When NiAu4In (space group P4/mmm) is calculated with OFR2 (remark: doubtful), the N(E) within ~0.2 eV of EF is 0.469 states/eV per atom.
We ran r2SCAN+SOC on tetragonal Ga4AgRu2 (space group #139) and found that its N(E) within ~0.2 eV of EF is 0.413 states/eV per atom.
We ran DFT-LDA on rhombohedral In4P3As (space group #166) and found that its N(E) within ~0.2 eV of EF is 0.491 states/eV per atom.
When delafossite CoPdO2 (under uniaxial strain of +1.5% in the [1-100] direction) is calculated with HSE, the N(E) within ~0.2 eV of EF is 0.077 states/eV per atom, the strain energy Es is 2.224 meV per atom and the axial stress under uniaxial loading (tensile positive) is 4.713 GPa.
When rhombohedral Sn2Au2InCu (space group #160) (constrained to the AgInAu2Sn2 lattice) is calculated with r²SCAN, the N(E) within ~0.2 eV of EF is 0.324 states/eV per atom, the Drude ħω_p (rms average over x, y and z) is 6.188 eV, the intraband plasma frequency ωp (E ∥ ab) is 6.277 eV, the Drude plasma frequency for light polarized along c is 6.006 eV, the ρ0λ averaged over transport directions is 13.39 10⁻¹⁶ Ω m² and the ab-plane ρ × λ is 13.08 10⁻¹⁶ Ω m².
When LaTi5Al4 (space group P4/mmm) (on the lattice of LaSc5Al4) is calculated with mBEEF, the N(E) within ~0.2 eV of EF is 1.017 states/eV per atom, the spin polarization near EF is 49.61 % and the highest spin moment of any atom is 1.208 μB.
When Ga3Al (space group Pm-3m) is calculated with rSCAN, the N(E) within ~0.2 eV of EF is 0.405 states/eV per atom.
We ran rMS-RPBEl on cubic W5Ta3 (space group #229) and found that its N(E) within ~0.2 eV of EF is 0.478 states/eV per atom.
We ran HSE on cubic InAu2Y (space group #225) (constrained to the ZrAu2In lattice) and found that its N(E) within ~0.2 eV of EF is 0.318 states/eV per atom.
We ran DFT-LDA on orthorhombic Mo2CSi (space group #25) and found that its N(E) within ~0.2 eV of EF is 0.480 states/eV per atom and its average band velocity magnitude at EF is 4.119 10⁵ m/s.
When tetragonal Ga2NbMg (space group #123) is calculated with TASK, the N(E) within ~0.2 eV of EF is 0.398 states/eV per atom and the average band velocity magnitude at EF is 6.582 10⁵ m/s.
We ran r2SCAN+rVV10 on tetragonal V5S4 (space group #87) and found that its N(E) within ~0.2 eV of EF is 0.586 states/eV per atom.
When tetragonal Rh2CaGeP (space group #107) is calculated with optB88-vdW, the N(E) within ~0.2 eV of EF is 0.559 states/eV per atom.
We ran HSE on MgScRh4 (space group F-43m) (on the lattice of MgLaRh4) and found that its N(E) within ~0.2 eV of EF is 0.648 states/eV per atom.
When trigonal Mo2ZrSiC4 (space group #156) (ε_biax = +1% in the (10-10) plane) is calculated with r2SCAN-L, the N(E) within ~0.2 eV of EF is 0.339 states/eV per atom.
We ran vdW-DF on orthorhombic Pt6VTa (space group #65) (ε_biax = +2.4% in the (001) plane) and found that its N(E) within ~0.2 eV of EF is 0.635 states/eV per atom, its spin polarization near EF is 27.68 % and its highest spin moment of any atom is 1.247 μB.